Relaxed structures from a DFT study of these cases:
- a 2-atom Zn cluster on bare RuO2(110)
- a single Zn adatom on bare RuO2(110)
- a 3-atom Zn cluster on bare RuO2(110)
- a 4-atom Zn cluster on bare RuO2(110)
- a 5-atom Zn cluster on bare RuO2(110)
- a 6-atom Zn cluster on bare RuO2(110)

They can include metastable forms and reference structures, such as a clean host or a free molecule. Learned potentials proposed many of the starting structures, and made any amorphous part.

A slab (O72Ru36Zn3, net moment 4.7 μB), relaxed in RPBE with the first 36 atoms held:
111
Lattice="11.253 0 0 -4.1649 10.4539 0 0 0 27.3" pbc="T T F"
O 0 0 2
O 8.684 1.742 2
O 6.114 3.484 2
O 3.544 5.227 2
O 0.975 6.969 2
O -1.595 8.711 2
O 2.367 0.725 3.229
Ru 4.342 0.871 3.229
Ru 9.968 0.871 3.229
O 6.316 1.017 3.229
O -0.202 2.467 3.229
Ru 1.772 2.613 3.229
Ru 7.399 2.613 3.229
O 3.747 2.759 3.229
O 8.481 4.21 3.229
Ru -0.797 4.356 3.229
Ru 4.829 4.356 3.229
O 1.177 4.502 3.229
O 5.912 5.952 3.229
Ru 2.259 6.098 3.229
Ru 7.886 6.098 3.229
O -1.393 6.244 3.229
O 3.342 7.694 3.229
Ru -0.31 7.84 3.229
Ru 5.316 7.84 3.229
O 7.291 7.986 3.229
O 0.772 9.437 3.229
Ru -2.88 9.582 3.229
Ru 2.747 9.582 3.229
O 4.721 9.728 3.229
O 0 0 4.457
O 8.684 1.742 4.457
O 6.114 3.484 4.457
O 3.544 5.227 4.457
O 0.975 6.969 4.457
O -1.595 8.711 4.457
O 4.342 0.873 5.145
O 1.774 2.619 5.15
O -0.786 4.356 5.149
O 7.894 6.1 5.142
O 5.309 7.846 5.143
O 2.745 9.585 5.146
Ru 5.626 0.001 6.392
O 1.97 0.147 6.43
O 6.713 1.601 6.44
Ru 3.057 1.745 6.391
O 4.146 3.342 6.438
Ru 0.49 3.487 6.402
O 8.091 3.628 6.433
Ru -2.075 5.228 6.399
O 5.519 5.37 6.424
O -0.995 6.83 6.445
Ru 6.605 6.968 6.377
O 7.683 8.572 6.436
Ru 4.026 8.717 6.392
O 0.376 8.857 6.438
Ru 0.004 0.003 6.484
Ru 8.681 1.746 6.48
O -0.601 1.883 6.455
Ru 6.118 3.486 6.455
O 1.577 5.093 6.467
Ru 3.552 5.224 6.476
Ru 0.972 6.975 6.487
O 2.943 7.107 6.456
Ru -1.599 8.716 6.455
O 5.121 10.319 6.461
O 7.887 6.091 7.63
O 5.312 7.84 7.629
O 4.34 0.868 7.66
O 1.779 2.606 7.666
O -0.8 4.355 7.656
O 2.736 9.59 7.665
O 6.127 3.492 8.412
O -1.604 8.736 8.407
O 0.025 0.022 8.465
O 8.681 1.75 8.46
O 3.57 5.208 8.455
O 0.98 6.994 8.468
Ru 4.348 0.871 9.547
Ru 5.299 7.862 9.52
Ru 1.805 2.595 9.572
Ru -0.782 4.358 9.606
Ru 7.875 6.121 9.578
O -1.396 6.251 9.644
Ru 2.728 9.607 9.57
O 8.506 4.235 9.732
O 1.196 4.472 9.703
O 5.903 5.991 9.695
Ru 2.288 6.089 9.732
O 3.343 7.734 9.713
O 7.256 7.984 9.675
O 4.693 9.721 9.711
O 2.407 0.719 9.798
Ru 9.973 0.886 9.766
O 6.29 1.025 9.755
O -0.159 2.498 9.757
O 3.767 2.73 9.763
Ru 7.364 2.657 9.793
Ru 4.895 4.33 9.791
Ru -0.361 7.878 9.76
Ru -2.841 9.538 9.806
O 0.766 9.457 9.768
O 8.668 1.768 10.876
O 3.582 5.218 10.851
O 7.095 10.423 10.857
O 0.953 6.944 10.969
O -1.691 8.562 11.223
O 6.183 3.581 11.258
Zn 7.247 5.024 11.916
Zn -2.401 6.927 11.995
Zn -0.11 5.613 12.071

A slab (O72Ru36Zn3, net moment 8.4 μB), relaxed in r2SCAN+rVV10 with the first 36 atoms held:
111
Lattice="11.253 0 0 -4.1649 10.4539 0 0 0 27.3" pbc="T T F"
O 0 0 2
O 8.684 1.742 2
O 6.114 3.484 2
O 3.544 5.227 2
O 0.975 6.969 2
O -1.595 8.711 2
O 2.367 0.725 3.229
Ru 4.342 0.871 3.229
Ru 9.968 0.871 3.229
O 6.316 1.017 3.229
O -0.202 2.467 3.229
Ru 1.772 2.613 3.229
Ru 7.399 2.613 3.229
O 3.747 2.759 3.229
O 8.481 4.21 3.229
Ru -0.797 4.356 3.229
Ru 4.829 4.356 3.229
O 1.177 4.502 3.229
O 5.912 5.952 3.229
Ru 2.259 6.098 3.229
Ru 7.886 6.098 3.229
O -1.393 6.244 3.229
O 3.342 7.694 3.229
Ru -0.31 7.84 3.229
Ru 5.316 7.84 3.229
O 7.291 7.986 3.229
O 0.772 9.437 3.229
Ru -2.88 9.582 3.229
Ru 2.747 9.582 3.229
O 4.721 9.728 3.229
O 0 0 4.457
O 8.684 1.742 4.457
O 6.114 3.484 4.457
O 3.544 5.227 4.457
O 0.975 6.969 4.457
O -1.595 8.711 4.457
O 4.345 0.869 5.101
O 1.77 2.616 5.101
O -0.798 4.355 5.101
O 7.889 6.095 5.101
O 5.313 7.842 5.1
O 2.747 9.583 5.101
Ru 3.057 1.742 6.324
Ru 0.485 3.486 6.327
Ru -2.081 5.225 6.329
Ru 6.601 6.968 6.323
Ru 4.03 8.712 6.328
Ru 1.464 10.452 6.327
Ru 11.248 0.003 6.412
O 1.975 0.145 6.382
O 6.712 1.592 6.383
Ru 8.684 1.742 6.438
O -0.598 1.891 6.382
O 4.139 3.338 6.381
Ru 6.118 3.48 6.414
O 8.092 3.628 6.386
O 1.565 5.082 6.381
Ru 3.539 5.229 6.413
O 5.518 5.372 6.381
O -0.997 6.82 6.385
Ru 0.975 6.969 6.439
O 2.946 7.117 6.385
O 7.683 8.565 6.38
Ru -1.591 8.708 6.413
O 0.383 8.855 6.383
O 5.11 10.309 6.385
O 4.343 0.869 7.56
O 1.77 2.614 7.56
O -0.797 4.354 7.578
O 7.886 6.097 7.554
O 5.316 7.84 7.554
O 2.746 9.582 7.578
O 11.231 0.024 8.326
O 6.138 3.463 8.328
O 3.514 5.242 8.326
O -1.565 8.699 8.327
O 8.686 1.741 8.398
O 0.976 6.969 8.398
Ru 4.349 0.866 9.412
Ru 1.765 2.617 9.412
Ru -0.79 4.35 9.435
Ru 7.896 6.09 9.408
Ru 5.306 7.847 9.408
Ru 2.74 9.586 9.435
Ru 4.812 4.334 9.536
O 5.916 5.958 9.54
O 7.285 7.979 9.538
Ru -2.864 9.607 9.537
O 2.38 0.744 9.559
O 6.301 1.012 9.642
O -0.185 2.47 9.646
O 3.733 2.739 9.558
O 8.491 4.225 9.633
O 1.179 4.484 9.644
O -1.405 6.227 9.631
O 3.354 7.709 9.636
O 0.769 9.453 9.645
O 4.711 9.71 9.633
Ru 9.974 0.856 9.688
Ru 7.395 2.624 9.682
Ru 2.274 6.097 9.687
Ru -0.324 7.839 9.684
O 8.688 1.739 10.779
O 0.977 6.969 10.78
O 6.05 3.559 10.887
O 3.636 5.197 10.891
O -1.691 8.737 10.887
O -4.106 10.376 10.89
Zn 5.33 5.081 12.025
Zn -3.394 8.825 12.011
Zn 6.592 6.955 12.751

A slab (O72Ru36Zn3, net moment 7.1 μB), relaxed in RPBE with the first 36 atoms held:
111
Lattice="11.253 0 0 -4.1649 10.4539 0 0 0 27.3" pbc="T T F"
O 0 0 2
O 8.684 1.742 2
O 6.114 3.484 2
O 3.544 5.227 2
O 0.975 6.969 2
O -1.595 8.711 2
O 2.367 0.725 3.229
Ru 4.342 0.871 3.229
Ru 9.968 0.871 3.229
O 6.316 1.017 3.229
O -0.202 2.467 3.229
Ru 1.772 2.613 3.229
Ru 7.399 2.613 3.229
O 3.747 2.759 3.229
O 8.481 4.21 3.229
Ru -0.797 4.356 3.229
Ru 4.829 4.356 3.229
O 1.177 4.502 3.229
O 5.912 5.952 3.229
Ru 2.259 6.098 3.229
Ru 7.886 6.098 3.229
O -1.393 6.244 3.229
O 3.342 7.694 3.229
Ru -0.31 7.84 3.229
Ru 5.316 7.84 3.229
O 7.291 7.986 3.229
O 0.772 9.437 3.229
Ru -2.88 9.582 3.229
Ru 2.747 9.582 3.229
O 4.721 9.728 3.229
O 0 0 4.457
O 8.684 1.742 4.457
O 6.114 3.484 4.457
O 3.544 5.227 4.457
O 0.975 6.969 4.457
O -1.595 8.711 4.457
O 4.345 0.872 5.145
O 1.773 2.617 5.144
O -0.797 4.356 5.145
O 7.886 6.095 5.145
O 5.313 7.838 5.144
O 2.746 9.582 5.145
Ru 5.63 0.001 6.391
O 1.971 0.141 6.439
Ru 3.057 1.742 6.386
O -0.598 1.884 6.437
O 4.144 3.344 6.443
Ru 0.488 3.488 6.39
Ru 9.17 5.224 6.391
O 5.515 5.367 6.443
O -0.997 6.828 6.441
Ru 6.601 6.969 6.386
O 7.687 8.571 6.437
Ru 4.029 8.709 6.39
O 0.375 8.853 6.442
O 5.117 10.312 6.437
Ru 11.25 0.002 6.462
O 6.718 1.603 6.456
Ru 8.689 1.739 6.487
Ru 6.114 3.484 6.482
O 8.085 3.62 6.456
O 1.573 5.091 6.454
Ru 3.545 5.226 6.481
Ru 0.97 6.972 6.487
O 2.941 7.108 6.455
Ru -1.594 8.71 6.468
O 4.342 0.871 7.648
O 1.773 2.614 7.648
O 7.886 6.098 7.649
O 5.316 7.839 7.648
O -0.797 4.355 7.656
O 2.747 9.582 7.656
O 11.238 0.008 8.416
O 3.549 5.222 8.449
O -1.587 8.703 8.427
O 8.699 1.73 8.479
O 6.11 3.485 8.451
O 0.963 6.976 8.477
Ru 4.341 0.869 9.542
Ru 1.772 2.613 9.541
Ru 7.885 6.096 9.543
Ru 5.314 7.837 9.541
Ru -0.798 4.351 9.555
Ru 2.745 9.579 9.556
O 2.374 0.738 9.674
O 6.299 0.993 9.733
O -0.181 2.476 9.738
O 3.728 2.731 9.746
O 8.495 4.23 9.73
O 1.162 4.476 9.737
O 5.929 5.977 9.748
O -1.412 6.227 9.735
O 3.357 7.713 9.733
O 7.281 7.976 9.685
O 0.775 9.456 9.733
Ru -2.887 9.591 9.683
O 4.715 9.701 9.739
Ru 9.977 0.86 9.799
Ru 7.391 2.615 9.79
Ru 4.828 4.354 9.829
Ru 2.269 6.088 9.796
Ru -0.316 7.838 9.791
O 8.687 1.737 10.893
O 0.976 6.965 10.896
O 6.106 3.489 10.954
O 3.552 5.22 10.961
O -1.685 8.779 11.067
O -4.069 10.398 11.095
Zn -2.947 9.471 12.424
Zn -3.047 9.075 14.855
Zn -3.066 8.442 17.534

A slab (O72Ru36Zn4, net moment 2.3 μB), relaxed in PBEsol with the first 36 atoms held:
112
Lattice="11.253 0 0 -4.1649 10.4539 0 0 0 27.3" pbc="T T F"
O 0 0 2
O 8.684 1.742 2
O 6.114 3.484 2
O 3.544 5.227 2
O 0.975 6.969 2
O -1.595 8.711 2
O 2.367 0.725 3.229
Ru 4.342 0.871 3.229
Ru 9.968 0.871 3.229
O 6.316 1.017 3.229
O -0.202 2.467 3.229
Ru 1.772 2.613 3.229
Ru 7.399 2.613 3.229
O 3.747 2.759 3.229
O 8.481 4.21 3.229
Ru -0.797 4.356 3.229
Ru 4.829 4.356 3.229
O 1.177 4.502 3.229
O 5.912 5.952 3.229
Ru 2.259 6.098 3.229
Ru 7.886 6.098 3.229
O -1.393 6.244 3.229
O 3.342 7.694 3.229
Ru -0.31 7.84 3.229
Ru 5.316 7.84 3.229
O 7.291 7.986 3.229
O 0.772 9.437 3.229
Ru -2.88 9.582 3.229
Ru 2.747 9.582 3.229
O 4.721 9.728 3.229
O 0 0 4.457
O 8.684 1.742 4.457
O 6.114 3.484 4.457
O 3.544 5.227 4.457
O 0.975 6.969 4.457
O -1.595 8.711 4.457
O 4.333 0.873 5.106
O 1.77 2.617 5.109
O -0.797 4.357 5.109
O 7.887 6.096 5.111
O 5.319 7.829 5.111
O 2.747 9.578 5.106
Ru 3.051 1.746 6.315
Ru 0.486 3.486 6.319
Ru -2.08 5.228 6.318
Ru 6.596 6.966 6.324
Ru 4.034 8.702 6.316
Ru 1.462 10.449 6.306
Ru 11.248 0.003 6.399
O 1.964 0.136 6.38
O 6.716 1.598 6.36
Ru 8.683 1.738 6.386
O -0.602 1.881 6.37
O 4.15 3.347 6.381
Ru 6.121 3.478 6.396
O 8.087 3.62 6.369
O 1.574 5.09 6.375
Ru 3.543 5.225 6.4
O 5.512 5.358 6.387
O -0.995 6.832 6.373
Ru 0.973 6.969 6.396
O 2.944 7.105 6.375
O 7.684 8.577 6.379
Ru -1.6 8.71 6.399
O 0.37 8.848 6.374
O 5.117 10.311 6.366
O 4.34 0.876 7.512
O 1.766 2.622 7.542
O -0.792 4.361 7.54
O 7.895 6.098 7.537
O 5.327 7.844 7.533
O 2.742 9.582 7.508
O 0.001 0.01 8.333
O 8.683 1.734 8.306
O 6.144 3.47 8.335
O 3.542 5.209 8.336
O 0.957 6.973 8.322
O -1.625 8.704 8.333
Ru 4.32 0.888 9.373
Ru 1.749 2.629 9.413
Ru -0.786 4.36 9.401
Ru 7.916 6.084 9.41
Ru 2.732 9.58 9.427
O 2.372 0.768 9.547
O 6.279 1.016 9.528
O 3.714 2.75 9.545
O 5.958 5.952 9.532
O 3.35 7.689 9.465
Ru 5.338 7.845 9.473
O 0.75 9.476 9.5
O 4.721 9.707 9.54
Ru 9.937 0.884 9.61
O -0.209 2.497 9.585
Ru 7.431 2.587 9.614
O 8.52 4.214 9.577
Ru 4.853 4.336 9.569
O 1.174 4.507 9.582
Ru 2.255 6.113 9.566
O -1.379 6.227 9.585
Ru -0.307 7.856 9.599
O 7.288 7.944 9.593
Ru -2.896 9.586 9.606
O 11.229 0.001 10.677
O 6.133 3.467 10.659
O -1.586 8.742 10.677
O 3.606 5.277 10.797
O 1.065 7.131 10.9
O 8.614 1.626 11.002
Zn 7.671 0.12 11.591
Zn 4.554 6.758 11.637
Zn 2.113 8.506 11.676
Zn 3.175 7.451 13.689

A slab (O72Ru36Zn4, net moment 2.1 μB), relaxed in PBEsol with the first 36 atoms held:
112
Lattice="11.253 0 0 -4.1649 10.4539 0 0 0 27.3" pbc="T T F"
O 0 0 2
O 8.684 1.742 2
O 6.114 3.484 2
O 3.544 5.227 2
O 0.975 6.969 2
O -1.595 8.711 2
O 2.367 0.725 3.229
Ru 4.342 0.871 3.229
Ru 9.968 0.871 3.229
O 6.316 1.017 3.229
O -0.202 2.467 3.229
Ru 1.772 2.613 3.229
Ru 7.399 2.613 3.229
O 3.747 2.759 3.229
O 8.481 4.21 3.229
Ru -0.797 4.356 3.229
Ru 4.829 4.356 3.229
O 1.177 4.502 3.229
O 5.912 5.952 3.229
Ru 2.259 6.098 3.229
Ru 7.886 6.098 3.229
O -1.393 6.244 3.229
O 3.342 7.694 3.229
Ru -0.31 7.84 3.229
Ru 5.316 7.84 3.229
O 7.291 7.986 3.229
O 0.772 9.437 3.229
Ru -2.88 9.582 3.229
Ru 2.747 9.582 3.229
O 4.721 9.728 3.229
O 0 0 4.457
O 8.684 1.742 4.457
O 6.114 3.484 4.457
O 3.544 5.227 4.457
O 0.975 6.969 4.457
O -1.595 8.711 4.457
O 4.333 0.868 5.109
O 1.773 2.604 5.109
O -0.79 4.341 5.105
O 7.887 6.088 5.099
O 5.307 7.837 5.099
O 2.731 9.584 5.105
Ru 3.052 1.734 6.323
Ru 0.491 3.471 6.317
Ru 9.172 5.215 6.299
Ru 6.596 6.961 6.301
Ru 4.02 8.708 6.299
Ru 1.448 10.452 6.317
O 1.964 0.13 6.381
O 6.708 1.6 6.377
Ru 8.679 1.734 6.401
O -0.604 1.869 6.384
O 4.14 3.339 6.374
Ru 6.108 3.479 6.403
O 8.076 3.614 6.378
O 1.574 5.082 6.377
Ru 3.542 5.219 6.403
O 5.509 5.358 6.374
O -1.001 6.826 6.372
Ru 0.969 6.962 6.401
O 2.939 7.097 6.378
O 7.683 8.565 6.369
Ru -1.603 8.704 6.405
O 0.364 8.842 6.384
O 5.117 10.308 6.372
Ru 7.085 10.443 6.405
O 4.328 0.867 7.548
O 1.774 2.599 7.548
O -0.793 4.339 7.516
O 7.885 6.085 7.483
O 5.305 7.834 7.483
O 2.73 9.581 7.516
O 8.675 1.726 8.343
O 6.098 3.462 8.335
O 3.53 5.203 8.335
O 0.963 6.955 8.343
O -1.603 8.705 8.337
O 7.086 10.444 8.337
Ru 4.306 0.87 9.421
Ru 1.785 2.58 9.421
Ru -0.768 4.311 9.383
Ru 7.891 6.07 9.389
Ru 5.288 7.834 9.389
Ru 2.695 9.593 9.383
O 8.524 4.183 9.506
O 5.901 5.937 9.455
O -1.376 6.18 9.509
O 3.302 7.724 9.506
O 7.278 7.967 9.457
O 4.656 9.72 9.509
O 2.353 0.703 9.606
Ru 9.953 0.851 9.593
O 6.265 1.001 9.569
O -0.173 2.449 9.569
Ru 7.394 2.596 9.59
O 3.738 2.746 9.601
Ru 4.821 4.343 9.584
O 1.181 4.448 9.568
Ru 2.246 6.087 9.59
Ru -0.322 7.818 9.593
O 0.744 9.457 9.569
Ru -2.896 9.56 9.591
O 8.673 1.726 10.667
O 0.964 6.953 10.667
O 6.198 3.597 10.91
O 3.618 5.346 10.91
O -1.697 8.551 10.919
O 6.977 10.299 10.92
Zn 7.156 5.056 11.576
Zn 4.618 6.777 11.576
Zn -2.698 7.121 11.582
Zn 6.019 8.84 11.582

A slab (O72Ru36Zn4, net moment 3.6 μB), relaxed in PBEsol with the first 36 atoms held:
112
Lattice="11.253 0 0 -4.1649 10.4539 0 0 0 27.3" pbc="T T F"
O 0 0 2
O 8.684 1.742 2
O 6.114 3.484 2
O 3.544 5.227 2
O 0.975 6.969 2
O -1.595 8.711 2
O 2.367 0.725 3.229
Ru 4.342 0.871 3.229
Ru 9.968 0.871 3.229
O 6.316 1.017 3.229
O -0.202 2.467 3.229
Ru 1.772 2.613 3.229
Ru 7.399 2.613 3.229
O 3.747 2.759 3.229
O 8.481 4.21 3.229
Ru -0.797 4.356 3.229
Ru 4.829 4.356 3.229
O 1.177 4.502 3.229
O 5.912 5.952 3.229
Ru 2.259 6.098 3.229
Ru 7.886 6.098 3.229
O -1.393 6.244 3.229
O 3.342 7.694 3.229
Ru -0.31 7.84 3.229
Ru 5.316 7.84 3.229
O 7.291 7.986 3.229
O 0.772 9.437 3.229
Ru -2.88 9.582 3.229
Ru 2.747 9.582 3.229
O 4.721 9.728 3.229
O 0 0 4.457
O 8.684 1.742 4.457
O 6.114 3.484 4.457
O 3.544 5.227 4.457
O 0.975 6.969 4.457
O -1.595 8.711 4.457
O 4.333 0.873 5.105
O 1.771 2.616 5.109
O -0.796 4.358 5.108
O 7.886 6.096 5.111
O 5.319 7.829 5.11
O 2.747 9.578 5.105
Ru 3.051 1.746 6.314
Ru 0.487 3.486 6.318
Ru -2.081 5.228 6.316
Ru 6.596 6.966 6.323
Ru 4.034 8.703 6.313
Ru 1.462 10.449 6.303
Ru 11.248 0.004 6.403
O 1.963 0.136 6.383
O 6.716 1.598 6.361
Ru 8.683 1.739 6.388
O -0.602 1.882 6.368
O 4.15 3.348 6.383
Ru 6.122 3.478 6.402
O 8.087 3.621 6.369
O 1.574 5.09 6.373
Ru 3.542 5.225 6.407
O 5.511 5.358 6.39
O -0.995 6.832 6.373
Ru 0.973 6.97 6.398
O 2.944 7.105 6.376
O 7.684 8.578 6.381
Ru -1.6 8.71 6.404
O 0.371 8.848 6.374
O 5.117 10.312 6.366
O 4.339 0.876 7.509
O 1.765 2.621 7.54
O -0.792 4.36 7.536
O 7.896 6.1 7.536
O 5.329 7.846 7.53
O 2.741 9.581 7.505
O 0 0.012 8.335
O 8.683 1.735 8.303
O 6.145 3.469 8.338
O 3.541 5.208 8.341
O 0.955 6.973 8.317
O -1.624 8.701 8.337
Ru 4.321 0.886 9.37
Ru 1.751 2.628 9.412
Ru -0.787 4.359 9.397
Ru 7.915 6.085 9.41
Ru 2.733 9.579 9.422
O 2.373 0.768 9.545
O 6.28 1.015 9.521
O 3.716 2.748 9.539
O 5.958 5.952 9.529
O 3.349 7.688 9.455
Ru 5.337 7.845 9.466
O 0.751 9.474 9.495
O 4.723 9.708 9.533
Ru 9.933 0.889 9.61
O -0.207 2.496 9.58
Ru 7.437 2.583 9.616
O 8.519 4.215 9.572
Ru 4.855 4.334 9.569
O 1.172 4.507 9.577
Ru 2.247 6.115 9.568
O -1.379 6.225 9.582
Ru -0.301 7.85 9.603
O 7.287 7.943 9.59
Ru -2.896 9.587 9.607
O 11.229 0.005 10.672
O 6.138 3.466 10.654
O -1.587 8.738 10.668
O 3.6 5.277 10.786
O 1.063 7.128 10.916
O 8.616 1.628 11.012
Zn 7.679 0.115 11.592
Zn 4.54 6.754 11.633
Zn 2.113 8.507 11.677
Zn 3.193 7.491 13.7

A slab (O72Ru36Zn4, net moment 8.9 μB), relaxed in r2SCAN+rVV10 with the first 36 atoms held:
112
Lattice="11.253 0 0 -4.1649 10.4539 0 0 0 27.3" pbc="T T F"
O 0 0 2
O 8.684 1.742 2
O 6.114 3.484 2
O 3.544 5.227 2
O 0.975 6.969 2
O -1.595 8.711 2
O 2.367 0.725 3.229
Ru 4.342 0.871 3.229
Ru 9.968 0.871 3.229
O 6.316 1.017 3.229
O -0.202 2.467 3.229
Ru 1.772 2.613 3.229
Ru 7.399 2.613 3.229
O 3.747 2.759 3.229
O 8.481 4.21 3.229
Ru -0.797 4.356 3.229
Ru 4.829 4.356 3.229
O 1.177 4.502 3.229
O 5.912 5.952 3.229
Ru 2.259 6.098 3.229
Ru 7.886 6.098 3.229
O -1.393 6.244 3.229
O 3.342 7.694 3.229
Ru -0.31 7.84 3.229
Ru 5.316 7.84 3.229
O 7.291 7.986 3.229
O 0.772 9.437 3.229
Ru -2.88 9.582 3.229
Ru 2.747 9.582 3.229
O 4.721 9.728 3.229
O 0 0 4.457
O 8.684 1.742 4.457
O 6.114 3.484 4.457
O 3.544 5.227 4.457
O 0.975 6.969 4.457
O -1.595 8.711 4.457
O 4.34 0.873 5.103
O 1.775 2.612 5.103
O -0.787 4.349 5.102
O 7.891 6.095 5.096
O 5.312 7.844 5.096
O 2.737 9.589 5.102
Ru 5.622 0.004 6.331
Ru 3.057 1.742 6.333
Ru 0.493 3.481 6.331
Ru -2.079 5.225 6.316
Ru 6.601 6.969 6.311
Ru 4.029 8.713 6.316
O 1.975 0.147 6.381
O 6.709 1.599 6.391
Ru 8.684 1.742 6.417
O -0.594 1.886 6.391
O 4.139 3.338 6.382
Ru 6.112 3.487 6.42
O 8.087 3.629 6.384
O 1.573 5.082 6.391
Ru 3.548 5.225 6.42
O 5.518 5.372 6.373
O -0.999 6.826 6.384
Ru 0.975 6.969 6.417
O 2.949 7.113 6.384
O 7.684 8.567 6.373
Ru -1.598 8.713 6.42
O 0.377 8.857 6.391
O 5.116 10.31 6.384
Ru -4.162 10.452 6.42
O 7.89 6.096 7.508
O 5.313 7.843 7.508
O 4.336 0.875 7.584
O 1.779 2.609 7.584
O -0.79 4.351 7.557
O 2.74 9.588 7.557
O 0.018 0.009 8.355
O 8.684 1.743 8.372
O 6.097 3.477 8.355
O 3.544 5.208 8.355
O 0.975 6.97 8.372
O -1.594 8.732 8.355
Ru 4.323 0.885 9.439
Ru 1.792 2.601 9.439
Ru -0.758 4.33 9.413
Ru 7.898 6.091 9.401
Ru 5.306 7.848 9.401
Ru 2.709 9.61 9.413
O 5.914 5.955 9.487
O 7.289 7.984 9.487
Ru 9.969 0.874 9.637
O 6.28 1.029 9.638
O -0.164 2.457 9.638
Ru 7.4 2.612 9.637
O 8.525 4.198 9.556
Ru 4.835 4.364 9.621
O 1.202 4.472 9.638
Ru 2.258 6.098 9.637
O -1.364 6.209 9.555
O 3.315 7.731 9.556
Ru -0.308 7.841 9.637
O 0.748 9.468 9.638
Ru -2.885 9.575 9.621
O 4.678 9.742 9.556
O 2.364 0.72 9.694
O 3.751 2.766 9.693
O 8.684 1.743 10.748
O 0.975 6.97 10.749
O 6.223 3.621 10.973
O 3.631 5.379 10.973
O -1.681 8.561 10.973
O 6.98 10.318 10.974
Zn 7.262 5.023 11.608
Zn 4.548 6.862 11.608
Zn -2.598 7.077 11.609
Zn 5.942 8.917 11.609

A slab (O72Ru36Zn4, net moment 6.1 μB), relaxed in RPBE with the first 36 atoms held:
112
Lattice="11.253 0 0 -4.1649 10.4539 0 0 0 27.3" pbc="T T F"
O 0 0 2
O 8.684 1.742 2
O 6.114 3.484 2
O 3.544 5.227 2
O 0.975 6.969 2
O -1.595 8.711 2
O 2.367 0.725 3.229
Ru 4.342 0.871 3.229
Ru 9.968 0.871 3.229
O 6.316 1.017 3.229
O -0.202 2.467 3.229
Ru 1.772 2.613 3.229
Ru 7.399 2.613 3.229
O 3.747 2.759 3.229
O 8.481 4.21 3.229
Ru -0.797 4.356 3.229
Ru 4.829 4.356 3.229
O 1.177 4.502 3.229
O 5.912 5.952 3.229
Ru 2.259 6.098 3.229
Ru 7.886 6.098 3.229
O -1.393 6.244 3.229
O 3.342 7.694 3.229
Ru -0.31 7.84 3.229
Ru 5.316 7.84 3.229
O 7.291 7.986 3.229
O 0.772 9.437 3.229
Ru -2.88 9.582 3.229
Ru 2.747 9.582 3.229
O 4.721 9.728 3.229
O 0 0 4.457
O 8.684 1.742 4.457
O 6.114 3.484 4.457
O 3.544 5.227 4.457
O 0.975 6.969 4.457
O -1.595 8.711 4.457
O 4.337 0.874 5.147
O 1.777 2.61 5.147
O -0.788 4.349 5.143
O 7.889 6.096 5.139
O 5.313 7.842 5.139
O 2.737 9.589 5.143
Ru 5.618 0.005 6.394
O 1.972 0.141 6.446
Ru 3.057 1.742 6.399
O 4.143 3.343 6.446
Ru 0.496 3.479 6.394
O 8.082 3.625 6.446
Ru -2.078 5.224 6.379
O 5.516 5.369 6.442
O -0.997 6.83 6.445
Ru 6.601 6.969 6.386
O 2.946 7.108 6.446
O 7.686 8.569 6.441
Ru 4.027 8.714 6.38
O 5.12 10.313 6.445
O 6.711 1.606 6.45
Ru 8.684 1.742 6.474
O -0.596 1.878 6.451
Ru 6.112 3.487 6.478
O 1.578 5.085 6.45
Ru 3.548 5.226 6.478
Ru 0.975 6.969 6.474
Ru -1.598 8.712 6.478
O 0.371 8.852 6.451
Ru -4.163 10.451 6.478
O -0.785 4.347 7.638
O 7.891 6.095 7.616
O 5.312 7.844 7.616
O 2.734 9.591 7.638
O 4.332 0.878 7.675
O 1.782 2.607 7.675
O 8.684 1.741 8.461
O 6.101 3.485 8.455
O 3.549 5.214 8.454
O 0.974 6.968 8.461
O -1.601 8.722 8.455
O -4.152 10.452 8.454
Ru -0.756 4.327 9.534
Ru 2.704 9.611 9.534
Ru 4.31 0.892 9.576
Ru 1.804 2.591 9.576
O 5.916 5.959 9.643
Ru 7.899 6.088 9.557
Ru 5.303 7.848 9.557
O 7.285 7.978 9.644
O 6.272 1.022 9.745
O -0.159 2.461 9.744
O 8.532 4.198 9.678
O 1.198 4.462 9.745
O -1.364 6.2 9.68
O 3.313 7.737 9.678
O 0.751 9.475 9.744
O 4.67 9.738 9.68
O 2.357 0.71 9.806
Ru 9.97 0.866 9.76
Ru 7.397 2.617 9.76
O 3.756 2.773 9.808
Ru 4.841 4.373 9.773
Ru 2.264 6.098 9.76
Ru -0.315 7.84 9.76
Ru -2.893 9.564 9.773
O 8.684 1.742 10.867
O 0.974 6.969 10.867
O 6.212 3.606 11.162
O 3.62 5.362 11.162
O -1.672 8.575 11.163
O 6.99 10.332 11.164
Zn 7.25 5.012 11.892
Zn 4.542 6.847 11.892
Zn -2.595 7.089 11.892
Zn 5.951 8.925 11.892
